Calculated properties

HSE06 gives the (112̄0) surface plane of rhombohedral lanthanum nickel silicide LaNiSi₂ (R3̄m) (3.9 Å film) a mean density of states in a window of roughly ±0.2 eV centred on E_F of 0.655 states/eV per atom.
PBEsol predicts that the (001) surface plane of orthorhombic hafnium monoboride (HfB) (Cmcm) (6.4 Å film) has a surface energy per unit area of 2.96 J/m^2.
In the lab, Sn (α (gray tin)) shows a band gap of 0.0 eV. PBEsol gives cubic tin (Sn) (Pa3̄) a calculated electronic band gap of 0.00 eV.
r²SCAN gives the (010) surface plane of orthorhombic Ag₂Nb₃Se₆Te (Amm2) (5.1 Å film) a mean density of states in a window of roughly ±0.2 eV centred on E_F of 0.432 states/eV per atom.
rev-vdW-DF2 predicts that the neutral point defect Vac(O) (next to 2 Ti) in orthorhombic calcium titanium iridium oxide CaTi₂IrO₈ (Cmmm) (24-atom cell) has a mean density of states in a window of roughly ±0.4 eV centred on E_F of 0.416 states/eV per atom.
PBEsol predicts that the (001) surface plane of orthorhombic lanthanum aluminum germanide LaAlGe₂ (Cmcm) (7.1 Å film) has a surface energy per unit area of 0.57 J/m^2.
r²SCAN gives tetragonal AgAuLiPO₄ (I4̄) (remark: doubtful: the cell and its end members may not have kept one structure) an energy relative to the composition-weighted average of Ag₂LiPO₄ and Au₂LiPO₄ in their I4̄ forms of 1.893 meV atom⁻¹.
r²SCAN gives the (001) surface of PtSi2 (Pnnm) (12.5 Å film) a mean density of states in a window of roughly ±0.2 eV centred on E_F of 0.484 states/eV per atom.